Computed values

Ti2N2O (space group Cmc21); DFT (r2SCAN); calculated density: 2.837 g/cm3; nearest-neighbor distance averaged over all atoms: 1.847 angstrom; lattice parameter a: 10.04 angstrom; b: 6.013 angstrom; c-axis length: 5.418 angstrom; ⟨dNN⟩ (Ti site, 4-fold coordination): 1.884 angstrom
Na₂GeTeO₆ (space group R-3); hybrid DFT (HSE06); calculated density: 5.476 g/cm3; nearest-neighbor distance averaged over all atoms: 1.970 angstrom; lattice parameter a: 5.280 angstrom; c-axis length: 12.89 angstrom; ⟨dNN⟩ (Ge site, 6-fold coordination): 1.894 angstrom
Nb3TiC2N2 (space group Pmm2); DFT (r2SCAN); calculated density: 7.312 g/cm3; nearest-neighbor distance averaged over all atoms: 2.169 angstrom; lattice parameter a: 3.105 angstrom; b: 4.401 angstrom; c-axis length: 6.292 angstrom; ⟨dNN⟩ (Ti site, 6-fold coordination): 2.188 angstrom
AgBi3O6 (space group P2/m); hybrid DFT (HSE06); calculated density: 8.977 g/cm3; nearest-neighbor distance averaged over all atoms: 2.125 angstrom; lattice parameter a: 3.980 angstrom; b: 5.651 angstrom; c-axis length: 6.944 angstrom; angle between the a and c axes of the conventional cell: 100.3 deg
In6P3SbAs2 (space group Cm); DFT (r2SCAN); calculated density: 5.187 g/cm3; nearest-neighbor distance averaged over all atoms: 2.597 angstrom; lattice parameter a: 15.95 angstrom; b: 4.290 angstrom; c-axis length: 10.24 angstrom; angle between the a and c axes of the conventional cell: 105.8 deg
VRh2Ag (space group Ama2); DFT (r2SCAN); calculated density: 10.62 g/cm3; nearest-neighbor distance averaged over all atoms: 2.604 angstrom; lattice parameter a: 4.370 angstrom; b: 9.641 angstrom; c-axis length: 5.415 angstrom; ⟨dNN⟩ (Ag site, 12-fold coordination): 2.740 angstrom
Li₂GeSTe₂ (space group P3m1); DFT (r2SCAN); calculated density: 4.725 g/cm3; nearest-neighbor distance averaged over all atoms: 2.748 angstrom; lattice parameter a: 3.720 angstrom; c-axis length: 10.96 angstrom; ⟨dNN⟩ (Li site, 6-fold coordination): 2.873 angstrom
BaCd3Sn2O8 (space group Pm); DFT (r2SCAN); calculated density: 7.269 g/cm3; nearest-neighbor distance averaged over all atoms: 2.159 angstrom; lattice parameter a: 5.746 angstrom; b: 3.261 angstrom; c-axis length: 10.24 angstrom; angle between the a and c axes of the conventional cell: 90.30 deg
YCrO₃ (space group R-3c); DFT (PBEsol) (remark: not the ground state); calculated density: 5.858 g/cm3; nearest-neighbor distance averaged over all atoms: 2.003 angstrom; lattice parameter a: 5.423 angstrom; c-axis length: 12.61 angstrom; ⟨dNN⟩ (Y site, 3-fold coordination): 2.200 angstrom [measured: YCrO3 (perovskite, Pnma): density 5.746 g/cm³ (from unit-cell volume)]
ordered HgS₀.₄Se₀.₆ (space group I-4m2); DFT (r2SCAN); calculated density: 7.703 g/cm3; nearest-neighbor distance averaged over all atoms: 2.617 angstrom; lattice parameter a: 4.305 angstrom; c-axis length: 30.33 angstrom; ⟨dNN⟩ (Hg site, 4-fold coordination): 2.634 angstrom
BaSe (space group R3m); DFT (r2SCAN); calculated density: 4.901 g/cm3; nearest-neighbor distance averaged over all atoms: 3.311 angstrom; lattice parameter a: 4.591 angstrom; c-axis length: 24.09 angstrom; ⟨dNN⟩ (Ba site, 6-fold coordination): 3.325 angstrom [measured: BaSe (cubic, Fm-3m): density 5.02 g/cm³ (298 K)]
defect zinc-blende Si₃P₄, -1.5% biaxial strain in the (110) plane; DFT (r2SCAN); calculated density: 2.706 g/cm3; nearest-neighbor distance averaged over all atoms: 2.252 angstrom; shortest Si nearest-neighbour distance: 2.252 angstrom; maximum first-shell bond length around silicon: 2.269 angstrom; out-of-plane strain normal to (110): 0.638 %
HgZn₃Te₃S (space group Cm); hybrid DFT (HSE06); calculated density: 5.997 g/cm3; nearest-neighbor distance averaged over all atoms: 2.547 angstrom; lattice parameter a: 15.96 angstrom; b: 4.280 angstrom; c-axis length: 7.437 angstrom; angle between the a and c axes of the conventional cell: 117.8 deg
ZrNbCu₂Si₄ (space group P4mm); DFT (r2SCAN); calculated density: 5.982 g/cm3; nearest-neighbor distance averaged over all atoms: 2.509 angstrom; lattice parameter a: 3.624 angstrom; c-axis length: 8.953 angstrom; ⟨dNN⟩ (Zr site, 12-fold coordination): 2.858 angstrom
Fe₂MnCo₅Al₄ (space group I4/mmm); DFT (r2SCAN); calculated density: 6.623 g/cm3; nearest-neighbor distance averaged over all atoms: 2.470 angstrom; lattice parameter a: 4.047 angstrom; c-axis length: 17.43 angstrom; average distance between Co and its 8 nearest neighbours: 2.478 angstrom; average distance between Mn and its 8 nearest neighbours: 2.559 angstrom
Cu₂SiO₃ (space group Imm2); DFT (r2SCAN); calculated density: 5.233 g/cm3; nearest-neighbor distance averaged over all atoms: 1.767 angstrom; lattice parameter a: 2.830 angstrom; b: 8.754 angstrom; c-axis length: 5.205 angstrom; ⟨dNN⟩ (O site, 4-fold coordination): 1.967 angstrom
LuPb (space group Cmcm); DFT (r2SCAN); calculated density: 11.58 g/cm3; nearest-neighbor distance averaged over all atoms: 3.068 angstrom; lattice parameter a: 4.368 angstrom; b: 11.46 angstrom; c-axis length: 4.381 angstrom; ⟨dNN⟩ (Lu site, 9-fold coordination): 3.291 angstrom
LaAsO₄ (space group I4₁/amd); hybrid DFT (HSE06); calculated density: 5.144 g/cm3; nearest-neighbor distance averaged over all atoms: 1.816 angstrom; lattice parameter a: 7.403 angstrom; c-axis length: 6.547 angstrom; average distance between As and its 4 nearest neighbours: 1.687 angstrom
ordered MoSi₀.₅Ge₀.₅ (space group Amm2); DFT (r2SCAN); calculated density: 8.260 g/cm3; nearest-neighbor distance averaged over all atoms: 2.471 angstrom; lattice parameter a: 4.218 angstrom; b: 3.100 angstrom; c-axis length: 9.000 angstrom; ⟨dNN⟩ (Mo site, 7-fold coordination): 2.596 angstrom
VMoSi₂Ge₂ (space group Cm); DFT (r2SCAN); calculated density: 6.956 g/cm3; nearest-neighbor distance averaged over all atoms: 2.601 angstrom; lattice parameter a: 8.615 angstrom; b: 3.231 angstrom; c-axis length: 6.442 angstrom; angle between the a and c axes of the conventional cell: 111.9 deg
Ti₂VGe₂Si₄ (space group C222); DFT (r2SCAN); calculated density: 5.301 g/cm3; nearest-neighbor distance averaged over all atoms: 2.550 angstrom; lattice parameter a: 4.708 angstrom; b: 8.223 angstrom; c-axis length: 6.543 angstrom; ⟨dNN⟩ (V site, 10-fold coordination): 2.664 angstrom
SOF₂ (space group P1); rVV10; calculated density: 2.147 g/cm3; nearest-neighbor distance averaged over all atoms: 1.548 angstrom; ⟨dNN⟩ (S site, 3-fold coordination): 1.583 angstrom
BaAlSnH (space group P3m1); DFT (r2SCAN); calculated density: 4.814 g/cm3; nearest-neighbor distance averaged over all atoms: 2.218 angstrom; lattice parameter a: 4.594 angstrom; c-axis length: 5.361 angstrom; ⟨dNN⟩ (Ba site, 3-fold coordination): 2.722 angstrom
AgAlSe₂ (space group R-3m); DFT (r2SCAN); calculated density: 5.256 g/cm3; nearest-neighbor distance averaged over all atoms: 2.490 angstrom; lattice parameter a: 3.734 angstrom; c-axis length: 22.98 angstrom; ⟨dNN⟩ (Se site, 4-fold coordination): 2.529 angstrom [measured: AgAlSe2 (chalcopyrite, I-42d): density 5.07 g/cm³ (X-ray)]